Calculated properties

* low-density amorphous InGaZnO$_4$ (5.53 g/cm³), In atom (bonded to 4 O; to 5 O without the defect; 2.89 Å from the defect) at interstitial H (charge -1; as a hydroxyl; nearest metals Zn at 2.4 Å, Zn at 2.4 Å, Ga at 2.5 Å, In at 2.9 Å and Ga at 2.9 Å): r²SCAN (remark: such values missed their lab check, which had only other elements; a learned potential made the glass; metals trap two of the electrons, and in HSE06 such forms are almost never as stable as charge +1; includes a lasting rearrangement of the glass) quadrupole coupling C_Q of ¹¹⁵In 289 MHz, field-gradient asymmetry η 0.42
* non-crystalline In–Ga–Zn oxide with [In]:[Ga]:[Zn] = 5:1:6, In atom (with a share of the trapped electrons; neighbours O at 2.08, 2.16, 2.27 and 2.30 Å; nearest metal Ga at 2.85 Å; 1.77 Å from the defect) at an O vacancy (charge 0; the missing O was bonded to 1 In, 1 Ga and 2 Zn; nearest metals Ga at 1.7 Å, In at 1.8 Å, Zn at 1.9 Å, Zn at 2.8 Å and Zn at 2.9 Å): HSE06 on r2SCAN geometries (remark: such values missed their lab check, which had only other elements; a learned potential made the glass) quadrupole coupling C_Q of ¹¹⁵In -187 MHz, field-gradient asymmetry η 0.67
* non-crystalline In–Ga–Zn oxide with [In]:[Ga]:[Zn] = 2:2:1, In atom (bonded to 6 O at 2.09 to 2.32 Å), defect-free, quenched sample 5: r2SCAN with semicore states (remark: such values missed their lab check, which had only other elements; a learned potential made the glass; the sign means little, as η is near 1) quadrupole coupling C_Q of ¹¹⁵In 137 MHz
* non-crystalline In–Ga–Zn oxide with [In]:[Ga]:[Zn] = 10:1:1, In atom (bonded to 6 O; 3.70 Å from the defect) at interstitial H (charge -1; as a hydroxyl; nearest metals Zn at 2.5 Å, In at 2.6 Å, In at 2.7 Å, In at 3.4 Å and In at 3.6 Å): HSE06 on r2SCAN geometries (remark: such values missed their lab check, which had only other elements; a learned potential made the glass; it may ionize in a larger cell; metals trap two of the electrons, and in HSE06 such forms are almost never as stable as charge +1; includes a lasting rearrangement of the glass) quadrupole coupling C_Q of ¹¹⁵In 44 MHz
* non-crystalline In–Ga–Zn oxide with [In]:[Ga]:[Zn] = 4:2:3, In atom (with a share of the trapped electrons; neighbours O at 2.07, 2.16, 2.19 and 2.23 Å; nearest metal In at 2.94 Å; 2.0 Å from the defect) at an O vacancy (charge 0; the missing O was bonded to 3 In; nearest metals In at 1.6 Å, In at 2.0 Å, In at 2.2 Å, Ga at 3.0 Å and Zn at 3.2 Å): HSE06 on r2SCAN geometries (remark: such values missed their lab check, which had only other elements; a learned potential made the glass; the sign means little, as η is near 1) quadrupole coupling C_Q of ¹¹⁵In -95 MHz, field-gradient asymmetry η 0.98
* a-In-Zn-O (cation ratio In:Zn = 1:1), In atom (bonded to 6 O; 3.28 Å from the defect) at interstitial H (charge -1; as H on metal; nearest metals Zn at 1.7 Å, In at 1.9 Å, Zn at 2.5 Å, Zn at 3.2 Å and In at 3.3 Å): HSE06 on r2SCAN geometries (remark: such values missed their lab check, which had only other elements; a learned potential made the glass; usually not the lowest form at this charge) quadrupole coupling C_Q of ¹¹⁵In 156 MHz
* non-crystalline In–Ga–Zn oxide with [In]:[Ga]:[Zn] = 5:1:3, In atom (bonded to 5 O; 3.65 Å from the defect) at an O vacancy (charge 0; the missing O was bonded to 3 In and 1 Zn; nearest metals Zn at 1.6 Å, In at 2.0 Å, In at 2.2 Å, In at 2.4 Å and In at 3.6 Å): r²SCAN (remark: such values missed their lab check, which had only other elements; a learned potential made the glass; it may ionize in a larger cell) quadrupole coupling C_Q of ¹¹⁵In -349 MHz, field-gradient asymmetry η 0.45
* non-crystalline In–Ga–Zn oxide with [In]:[Ga]:[Zn] = 3:2:1, In atom (bonded to 6 O and 1 H; to 6 O without the defect; 2.40 Å from the defect) at an O vacancy holding two H (charge 0; as two H on metals; the missing O was bonded to 2 In and 1 Zn; nearest metals In at 2.0 Å, Zn at 2.3 Å, In at 2.4 Å, Ga at 2.8 Å and Ga at 3.4 Å): r²SCAN (remark: such values missed their lab check, which had only other elements; a learned potential made the glass) quadrupole coupling C_Q of ¹¹⁵In 139 MHz, field-gradient asymmetry η 0.70
* non-crystalline In–Ga–Zn oxide with [In]:[Ga]:[Zn] = 4:1:1, In atom (bonded to 5 O at 2.05 to 2.19 Å) (the lower in coupling of 2 such), defect-free, quenched sample 4: HSE06 on r2SCAN geometries (remark: such values missed their lab check, which had only other elements; a learned potential made the glass) quadrupole coupling C_Q of ¹¹⁵In -200 MHz
* non-crystalline In–Ga–Zn oxide with [In]:[Ga]:[Zn] = 2:1:1, In atom (bonded to 6 O; 2.61 Å from the defect) at interstitial H (charge +1; as a hydroxyl; nearest metals In at 2.6 Å, Ga at 2.6 Å, In at 2.6 Å, Ga at 2.6 Å and In at 2.9 Å): LAK on r2SCAN geometries (remark: such values missed their lab check, which had only other elements; a learned potential made the glass; includes a lasting rearrangement of the glass) quadrupole coupling C_Q of ¹¹⁵In -107 MHz
* non-crystalline In–Ga–Zn oxide with [In]:[Ga]:[Zn] = 3:1:2, In atom (bonded to 5 O; to 6 O without the defect; 2.60 Å from the defect) at an O vacancy (charge 0; the missing O was bonded to 2 In, 1 Ga and 1 Zn; nearest metals Ga at 1.5 Å, In at 1.9 Å, Zn at 2.0 Å, In at 2.6 Å and Ga at 3.0 Å): LAK on r2SCAN geometries (remark: such values missed their lab check, which had only other elements; a learned potential made the glass) quadrupole coupling C_Q of ¹¹⁵In -204 MHz
* a-In-Zn-O (cation ratio In:Zn = 2:1), In atom (bonded to 5 O and 1 H; to 5 O without the defect; 1.99 Å from the defect) at an O vacancy holding one H (charge -1; as H on metal; the missing O was bonded to 3 In and 1 Zn; nearest metals In at 1.8 Å, In at 2.0 Å, Zn at 2.1 Å, In at 3.2 Å and In at 3.4 Å): r²SCAN (remark: such values missed their lab check, which had only other elements; a learned potential made the glass; it may ionize in a larger cell; metals trap two of the electrons, and in HSE06 such forms are almost never as stable as charge +1; includes a lasting rearrangement of the glass) quadrupole coupling C_Q of ¹¹⁵In -156 MHz, field-gradient asymmetry η 0.56